PBEsol predicts that BaPd2Ga2 (space group I4/mmm) has a density of 7.71 g cm⁻³ and a DOS at EF of 0.54 per eV per atom. r2SCAN gives platinum digermanide (PtGe2) (space group Pnnm) a density of 10.64 g cm⁻³, an energy relative to competing phases of 16 meV atom⁻¹, a cohesive energy of the solid of 4.80 eV atom⁻¹ and a DOS at EF of 0.34 per eV per atom. r2SCAN predicts that Er3Ni2Bi3 (space group Imm2) has a density of 10.73 g cm⁻³, an energy relative to competing phases of 27 meV atom⁻¹ and a DOS at EF of 0.12 per eV per atom. r2SCAN predicts that LiNb3O3 (space group Pm-3m) has a density of 7.03 g cm⁻³, an energy relative to competing phases of 199 meV atom⁻¹, a cohesive energy of the solid of 6.12 eV atom⁻¹ and a DOS at EF of 0.55 per eV per atom. r2SCAN gives Fe3Pd2CuSb3 (space group Cm) a density of 7.99 g cm⁻³, an energy relative to competing phases of 236 meV atom⁻¹, a cohesive energy of the solid of 3.72 eV atom⁻¹ and a DOS at EF of 0.36 per eV per atom. PBE gives YTiPt2 (space group Fm-3m) a density of 11.66 g cm⁻³, an energy relative to competing phases of 243 meV atom⁻¹, a cohesive energy of the solid of 5.99 eV atom⁻¹ and a DOS at EF of 1.11 per eV per atom. PBEsol gives BaPdAs (space group P213) a density of 7.01 g cm⁻³ and a DOS at EF of 0.30 per eV per atom. r2SCAN predicts that KPbF3 (space group R3c) has a density of 5.24 g cm⁻³, an energy relative to competing phases of 9 meV atom⁻¹ and a cohesive energy of the solid of 3.94 eV atom⁻¹. r2SCAN gives MoAlGe (space group Fdd2) a density of 7.25 g cm⁻³, an energy relative to competing phases of 9 meV atom⁻¹, a cohesive energy of the solid of 4.62 eV atom⁻¹ and a DOS at EF of 0.58 per eV per atom. In experiments on ZnCl2 (P42/nmc), the density is 3.09 g/cm³ (β, calculated from lattice parameters). rev-vdW-DF2 gives γ-zinc(II) chloride a density of 3.12 g cm⁻³ and an energy relative to competing phases of -667 meV atom⁻¹. r2SCAN+rVV10 gives RbTlO2 (space group P63/mmc) a density of 8.10 g cm⁻³, an energy relative to competing phases of -86 meV atom⁻¹ and a cohesive energy of the solid of 3.42 eV atom⁻¹. In the lab, K2MoO4 (monoclinic, C2/m) shows a density of 3.105 g/cm³ (X-ray powder diffraction). r2SCAN predicts that potassium orthomolybdate (K2MoO4) (space group P21/c) has a density of 3.08 g cm⁻³, an energy relative to competing phases of 10 meV atom⁻¹ and a cohesive energy of the solid of 4.94 eV atom⁻¹. r2SCAN gives Ti2WB6 (space group C2/m) a density of 7.46 g cm⁻³, an energy relative to competing phases of 49 meV atom⁻¹, a cohesive energy of the solid of 6.85 eV atom⁻¹ and a DOS at EF of 0.27 per eV per atom. r2SCAN predicts that eta-Hf3N2 (space group R-3m) has a density of 13.50 g cm⁻³, a cohesive energy of the solid of 7.34 eV atom⁻¹ and a DOS at EF of 0.25 per eV per atom. r2SCAN+U gives BiCo3O6 (space group P1) a density of 7.19 g cm⁻³ and an energy relative to competing phases of 158 meV atom⁻¹. rev-vdW-DF2 gives ordered GaSe0.5S0.5 (space group R3m) a density of 4.44 g cm⁻³ and an energy relative to competing phases of 10 meV atom⁻¹. r2SCAN gives Li2Ba2P (space group P63/mmc) a density of 2.83 g cm⁻³, a cohesive energy of the solid of 2.65 eV atom⁻¹ and a DOS at EF of 0.379 per eV per atom. r2SCAN+D4 gives Pt2Te3 (space group Pmmn) a density of 8.94 g cm⁻³, an energy relative to competing phases of 219 meV atom⁻¹ and a DOS at EF of 0.24 per eV per atom. Experiment gives NdPO4 (P21/c) a density of 5.43 g/cm³ (monazite, natural mineral, calculated from cell). r2SCAN gives monazite-(Nd) (neodymium(III) phosphate) a density of 5.39 g cm⁻³ and an energy relative to competing phases of -174 meV atom⁻¹. r2SCAN+rVV10 gives Na3TlI4 (space group Cmmm) a density of 4.58 g cm⁻³, an energy relative to competing phases of 21 meV atom⁻¹ and a cohesive energy of the solid of 2.71 eV atom⁻¹. r2SCAN+rVV10 gives CaRh2Si2 (space group I4/mmm) a density of 6.10 g cm⁻³, an energy relative to competing phases of -122 meV atom⁻¹, a cohesive energy of the solid of 5.74 eV atom⁻¹ and a DOS at EF of 0.28 per eV per atom. r2SCAN gives CuAl7As8 (space group F-43m) a density of 3.92 g cm⁻³, an energy relative to competing phases of 80 meV atom⁻¹, a cohesive energy of the solid of 3.72 eV atom⁻¹ and a DOS at EF of 0.34 per eV per atom. r2SCAN gives In4TiGe3O14 (space group P21) a density of 6.69 g cm⁻³ and a cohesive energy of the solid of 5.01 eV atom⁻¹. Experiment gives GeSe (Pnma) a density of 5.529 g/cm³ (orthorhombic). vdW-DF3-opt2 gives α-GeSe (space group Pnma) a density of 5.41 g cm⁻³ and an energy relative to competing phases of 10 meV atom⁻¹.